Simulation summary

compound & symmetry & system & method & remark & result \\
\hline
monoclinic ZrO₂ & P2₁/c, no. 14 & zirconium vacancy, total magnetic moment 1 μB for q = -3 and 0 μB for q = -4 & HISS & one charge is never the lowest (negative U); the host also self-traps holes; such barriers missed their lab check, and real ones can be far lower & hole capture barrier from Marcus theory (initial charge state -4) 0.06 eV \\
hexagonal La2O3 & P-3m1 & Mn on La's site, net spin 2 μB at charge +2 and 3 μB at charge +1 & HISS & one charge is never the lowest (negative U); the carrier changes its orbital on the way; such barriers missed their lab check, and real ones can be far lower & nonradiative electron capture barrier in the Marcus approximation, charge state +2 before capture 1.10 eV \\
diamond (C) & - & vacancy-germanium pair (V_C–Ge_C), total magnetic moment 1 μB for q = +1 and 2 μB for q = 0 & hybrid DFT (HSE06) & such barriers missed their lab check, and real ones can be far lower & hole capture barrier from Marcus theory (initial charge state 0) 0.37 eV \\
zinc-blende SiGe & F-43m & interstitial Fe, an ordered alloy, net spin 3 μB at charge +1 and 2 μB at charge 0 & DD-r²SCAN & such barriers missed their lab check, and real ones can be far lower & nonradiative electron capture barrier in the Marcus approximation, charge state +1 before capture 0.61 eV; hole capture barrier from Marcus theory (initial charge state 0) 0.25 eV \\
diamond cubic Si & Fd3̄m, no. 227 & hydrogen-antimony pair (Hᵢ–Sb_Si), total magnetic moment 0 μB for q = +2 and 1 μB for q = +1 & DD-r²SCAN & one charge is never the lowest (negative U); the pair isn't bound at some charges; such barriers missed their lab check, and real ones can be far lower & nonradiative electron capture barrier in the Marcus approximation, charge state +2 before capture 1.06 eV; hole capture barrier Eb (classical, CCD, initial charge state q = +1) 1.54 eV; hole capture barrier from Marcus theory (initial charge state +1) 1.07 eV \\
ordered Hf₀.₅Zr₀.₅O₂ & Pc, no. 7 & oxygen vacancy, 2Hf+2Zr-coordinated O site (mean 2.19 Å), net spin polarization 0 μB in the 0 charge state and 1 μB in the -1 charge state, 0 state taken in its metastable configuration & DD-r²SCAN & such barriers missed their lab check, and real ones can be far lower & nonradiative electron capture barrier in the Marcus approximation, charge state 0 before capture 0.00 eV \\
alpha-quartz SiO₂ & P3₂21, no. 154 & tellurium substituting for oxygen, total magnetic moment 1 μB for q = +3 and 2 μB for q = +2 & DFT (r2SCAN) & it has rearranged away from the named sites; a lower electronic state was found; an unsure charge correction; one charge would lose its carrier to a band; from an extrapolated curve; such barriers missed their lab check, and real ones can be far lower & hole capture barrier from Marcus theory (initial charge state +2) 0.61 eV \\
InGaZnO₄ & P2/m, no. 10 & phosphorus substituting for oxygen, with an ordered cation distribution, O site with local environment 2 Ga + 2 Zn, mean neighbour distance 2.03 Å, net spin moment 0 μB when the charge is +1 and 1 μB when it is 0, in a metastable geometry when it is +1 & DD-r²SCAN & one charge is never the lowest (negative U); other motions may carry the capture; one vibration describes it poorly; from an extrapolated curve; such barriers missed their lab check, and real ones can be far lower & hole capture barrier from Marcus theory (initial charge state 0) 0.03 eV \\
wurtzite GaN & P63mc & Pt on Ga's site, net spin 1 μB at charge +2 and 2 μB at charge +1 & hybrid DFT (HSE06) & such barriers missed their lab check, and real ones can be far lower & nonradiative electron capture barrier in the Marcus approximation, charge state +2 before capture 2.46 eV; hole capture barrier Eb (classical, CCD, initial charge state q = +1) 0.00 eV; hole capture barrier from Marcus theory (initial charge state +1) 0.01 eV \\
beta-Si₃N₄ & - & sulfur substituting for nitrogen, N sublattice position coordinated by 3 Si atoms, mean separation 1.73 Å, total spin magnetization 0 μB (charge state +1), 1 μB (charge state 0) & DD-r²SCAN & one charge is never the lowest (negative U); one vibration describes it poorly; the carrier changes its orbital on the way; such barriers missed their lab check, and real ones can be far lower & nonradiative electron capture barrier in the Marcus approximation, charge state +1 before capture 0.00 eV; hole capture barrier Eb (classical, CCD, initial charge state q = 0) 1.10 eV; hole capture barrier from Marcus theory (initial charge state 0) 0.57 eV \\
4H-SiC & - & rhodium interstitial, total magnetic moment 1 μB for q = 0 and 0 μB for q = -1 & DFT (r2SCAN) & the carrier changes its orbital on the way; such barriers missed their lab check, and real ones can be far lower & hole capture barrier from Marcus theory (initial charge state -1) 0.21 eV \\
monoclinic HfO₂ & P2₁/c, no. 14 & ruthenium interstitial, total magnetic moment 0 μB for q = 0 and 1 μB for q = -1, metastable configuration at q = 0 & DFT (r2SCAN) & a lower electronic state was found; one charge is never the lowest (negative U); the host also self-traps holes; from an extrapolated curve; such barriers missed their lab check, and real ones can be far lower & hole capture barrier from Marcus theory (initial charge state -1) 0.73 eV \\
diamond-cubic Ge & Fd-3m & Ti on Ge's site, net spin 0 μB at charge 0 and 1 μB at charge -1 & hybrid DFT (HSE06) & such barriers missed their lab check, and real ones can be far lower & nonradiative electron capture barrier in the Marcus approximation, charge state 0 before capture 1.12 eV; hole capture barrier Eb (classical, CCD, initial charge state q = -1) 0.82 eV; hole capture barrier from Marcus theory (initial charge state -1) 0.88 eV \\
zinc-blende InP & - & iridium substituting for indium, total magnetic moment 0 μB for q = +2 and 1 μB for q = +1 & hybrid DFT (HSE06) & such barriers missed their lab check, and real ones can be far lower & nonradiative electron capture barrier in the Marcus approximation, charge state +2 before capture 1.00 eV; hole capture barrier Eb (classical, CCD, initial charge state q = +1) 0.03 eV; hole capture barrier from Marcus theory (initial charge state +1) 0.02 eV \\
bixbyite In₂O₃ & Ia3̄, no. 206 & aluminum substituting for indium, 6-coordinate In site, mean In–O bond length 2.19 Å, spin-only moments 1 μB (charge +1) and 0 μB (charge 0), charge 0 in a higher-lying local minimum & HISS & the carrier changes its orbital on the way; the host also self-traps holes; such barriers missed their lab check, and real ones can be far lower & hole capture barrier from Marcus theory (initial charge state 0) 0.03 eV \\
wurtzite AlN & P63mc & interstitial C, net spin 0 μB at charge +2 and 1 μB at charge +1, in a metastable form at charge +2 & HISS & other motions may carry the capture; the carrier changes its orbital on the way; one vibration describes it poorly; such barriers missed their lab check, and real ones can be far lower & nonradiative electron capture barrier in the Marcus approximation, charge state +2 before capture 0.97 eV \\
CuAu-I ordered In₀.₅Ga₀.₅As & - & iridium substituting for gallium, total magnetic moment 0 μB for q = +2 and 1 μB for q = +1 & DFT (r2SCAN) & one charge would lose its carrier to a band; such barriers missed their lab check, and real ones can be far lower & nonradiative electron capture barrier in the Marcus approximation, charge state +2 before capture 0.09 eV; hole capture barrier Eb (classical, CCD, initial charge state q = +1) 0.05 eV; hole capture barrier from Marcus theory (initial charge state +1) 0.05 eV \\